Computed values

Crystal  Symmetry  System  Functional  Remark  ΔE_sub [eV]
MgScPtCu  F-43m  Pd substituting for Pt, 1 in 8  optB88-vdW  doubtful: it includes the strain energy of another functional's geometry  0.74